Calculated properties

At the TASK on r2SCAN+rVV10 geometries level, the short-circuited IrO<sub>2</sub>(100)/Pca2_1-Hf<sub>0.5</sub>Zr<sub>0.5</sub>O<sub>2</sub>(001)/IrO<sub>2</sub>(100) heterostructure with each electrode terminated by its O plane (8 cation planes thick, ordered alloy, rutile IrO2 strained to fit the film, abrupt single-domain model, polarization counted from cubic fluorite, with 1/2 O removed for each outermost cation at its top interface, polarized toward the top interface) (remark: not checked against measurements; an electrode reconstructed; the film became distorted at an interface; the reference film became distorted at an interface) shows a top-interface n-type SBH change from its stoichiometric value of -0.05 eV.
At the LDA on r2SCAN+rVV10 geometries level, a short-circuited W(110)/Hf<sub>0.5</sub>Zr<sub>0.5</sub>O<sub>2</sub>(001)/W(110) capacitor with a polar Pca2_1 film (8 cation planes thick, ordered alloy, bcc W strained to fit the film, abrupt single-domain model, polarization counted from cubic fluorite, with V in place of all the outermost cations and 1/2 O added for each outermost cation at its top interface, polarized toward the top interface) (remark: not checked against measurements; sensitive to spin) shows a top-interface n-type SBH change from its stoichiometric value of 0.48 eV.
At the PBEsol on r2SCAN+rVV10 geometries level, a shorted capacitor of polar (Pca21) ZrO2 (111) between Ru(0001) electrodes (6 cation planes thick, hcp Ru strained to fit the film, abrupt single-domain model, polarization counted from cubic fluorite, with 1/2 O removed and 1/2 N added for each outermost cation at its top interface, polarized toward the top interface) (remark: not checked against measurements) shows a top-interface n-type SBH change from its stoichiometric value of -0.35 eV.
According to LDA on r2SCAN+rVV10 geometries, a shorted capacitor of polar (Pca21) Hf0.5Zr0.5O2 (001) between RuAl(110) electrodes (8 cation planes thick, ordered alloy, CsCl-type RuAl strained to fit the film, abrupt single-domain model, polarization counted from cubic fluorite, with 1/2 H added for each outermost cation at its top interface, polarized away from the top interface) (remark: not checked against measurements) has a top-interface n-type SBH change from its stoichiometric value of -0.11 eV.
At the RPBE on r2SCAN+rVV10 geometries level, a short-circuited Ru(0001)/HfO<sub>2</sub>(111)/Ru(0001) capacitor with a polar Pca2_1 film (6 cation planes thick, hcp Ru strained to fit the film, abrupt single-domain model, polarization counted from cubic fluorite, with 1/2 O added and 1/2 H added for each outermost cation at its top interface, polarized away from the top interface) (remark: not checked against measurements) shows a top-interface n-type SBH change from its stoichiometric value of 0.40 eV.